Computed values

GGA-PBEsol predicts that AlBN₂ (R3m) (+0.5% uniaxial strain along [0001]) has an electron effective mass of 0.42 m_e.
GGA-PBEsol predicts that ScTe (P63/mmc) (+3% uniaxial strain along [0001], other dimensions held) has an energy relative to the unstrained cell of 6.494 meV/atom and a uniaxial stress, positive in tension of 2.877 GPa.
LDA predicts that Mo₂WTaSe₈ (P-6m2) (remark: doubtful: it includes the strain energy of another functional's geometry) has a formation energy of -0.67 eV/atom.
PET-MAD-S 1.6 (machine-learned potential) gives a 2D slab of MoS₂ (molybdenum disulphide) (+4.5% biaxial strain in its plane) a lowest optical phonon at the zone centre (negative if imaginary) of 250.5 cm⁻¹.
GGA-PBEsol gives NbTiSr₂O₆ (P4/mmm) (+2.4% uniaxial strain along [110], other dimensions held) a theoretical band gap of 0.00 eV.
PBE+D3(BJ) gives MoVS₂Se₂ (P-6m2) a magnetic moment of 0.14 μB/atom.
PET-OMat-S (machine-learned potential) gives ZnSnO₃ (zinc metastannate) (C2/m) (-2% uniaxial strain along [010]) a volume of 12.7 Å³/atom.
GGA-PBE predicts that Lu₂La₂Ge₃ (P-6m2) (at 1.5 GPa) has a density of states within about 0.2 eV of the Fermi level of 1.152 states/eV per atom.